Simulation summary

Calculations on cubic SrTiO3 (Pm-3m) with Ta on 12.5% of the Ti sites (2.1×10²¹ cm⁻³) (periodic array of neutral dopants, at the undoped r2SCAN lattice) with r2SCAN meta-GGA (remark: the same calculation in HSE06 missed its lab check; forms that distort the whole host were lower) yield a SOC-induced change in the optical effective mass (undoped host, rigid-band approximation, same electron concentration) of 0.0 %.

Calculations on S-substituted GaP (F-43m, P-site dopant fraction 6.25%, dopant concentration 1.5×10²¹ cm⁻³) (periodic dopants in charge state q = 0, undoped lattice parameters from r2SCAN) with r2SCAN meta-GGA (remark: the same calculation in HSE06 missed its lab check) yield a SOC-induced change in the optical effective mass (undoped host, rigid-band approximation, same electron concentration) of 0.0 %.

Calculations on C-doped BP (F-43m, 6.7×10²⁰ cm⁻³, 1.56% of P sites substituted) (periodic dopants in charge state q = 0, undoped lattice parameters from r2SCAN) with r2SCAN meta-GGA (remark: the same calculation in HSE06 missed its lab check) yield a relative change in the optical effective mass due to spin-orbit coupling for the undoped host at the same hole density in the rigid-band approximation of 2 %.

Calculations on diamond (Fd-3m) with As on 3.12% of the C sites (5.5×10²¹ cm⁻³) (periodic array of neutral dopants, at the undoped r2SCAN lattice) with r2SCAN meta-GGA (remark: the same calculation in HSE06 missed its lab check) yield a SOC-induced change in the optical effective mass (undoped host, rigid-band approximation, same electron concentration) of 0.0 %.

Calculations on Te-doped GaP (F-43m, 3.9×10²⁰ cm⁻³, 1.56% of P sites substituted) (periodic dopants in charge state q = 0, undoped lattice parameters from r2SCAN) with r2SCAN meta-GGA (remark: the same calculation in HSE06 missed its lab check) yield a SOC-induced change in the optical effective mass (undoped host, rigid-band approximation, same electron concentration) of 0.0 %.

Calculations on Mg-substituted BP (F-43m, B-site dopant fraction 6.25%, dopant concentration 2.7×10²¹ cm⁻³) (periodic dopants in charge state q = 0, undoped lattice parameters from r2SCAN) with r2SCAN meta-GGA (remark: the same calculation in HSE06 missed its lab check) yield a relative change in the optical effective mass due to spin-orbit coupling for the undoped host at the same hole density in the rigid-band approximation of 1 %.

Calculations on c-Ge (Fd-3m) at a substitutional Cd doping level of 3.4×10²⁰ cm⁻³ (atomic fraction 0.781%) (periodic array of neutral dopants, at the undoped r2SCAN lattice, conduction band edge taken at L) with r2SCAN meta-GGA (remark: the same calculation in HSE06 missed its lab check) yield a relative change in the optical effective mass due to spin-orbit coupling for the undoped host at the same hole density in the rigid-band approximation of 14 %.

With r2SCAN meta-GGA, we obtain for wurtzite CdS (P6₃mc) in which 1.39% of the S sites hold Br, a dopant density of 2.8×10²⁰ cm⁻³ (r2SCAN+rVV10-optimized lattice of the undoped material, ordered uncharged dopants) (remark: the same calculation in HSE06 missed its lab check) a SOC-induced change in the optical effective mass (undoped host, rigid-band approximation, same electron concentration) of 0.0 %.

With r2SCAN meta-GGA, we obtain for I-doped β-Ga2O3 (C2/m, 5.56% of O sites substituted, 3.2×10²¹ cm⁻³) (periodic array of neutral dopants, site beside 3 Ga (1 of them tetrahedral), at the undoped r2SCAN lattice) (remark: the same calculation in HSE06 missed its lab check) a SOC-induced change in the optical effective mass (undoped host, rigid-band approximation, same electron concentration) of 0.0 %.

Calculations on Zn2SnO4 (P4122) doped with Ge on 3.12% of the Zn sites (7.7×10²⁰ cm⁻³) (periodic array of neutral dopants, site beside 6 O, at the undoped r2SCAN lattice, site symmetry 2) with r2SCAN meta-GGA (remark: the same calculation in HSE06 missed its lab check; another form is close in energy, and other methods may prefer it) yield a SOC-induced change in the optical effective mass (undoped host, rigid-band approximation, same electron concentration) of 0.0 %.

With r2SCAN meta-GGA, we obtain for Cd-doped AlP (F-43m, 7.6×10²⁰ cm⁻³, 3.12% of Al sites substituted) (periodic dopants in charge state q = 0, undoped lattice parameters from r2SCAN) (remark: the same calculation in HSE06 missed its lab check) a relative change in the optical effective mass due to spin-orbit coupling for the undoped host at the same hole density in the rigid-band approximation of 5 %.

Calculations on 2H-MoS2:Sb (P63/mmc, [Sb] = 7.7×10²⁰ cm⁻³, 2.08% of S sites) (bulk layered solid, periodic dopant array in the neutral charge state, lattice constrained to that of the undoped solid (r2SCAN+rVV10)) with r2SCAN on r2SCAN+rVV10 geometries (remark: the same calculation in HSE06 missed its lab check) yield a relative change in the optical effective mass due to spin-orbit coupling for the undoped host at the same hole density in the rigid-band approximation of 0.0 %.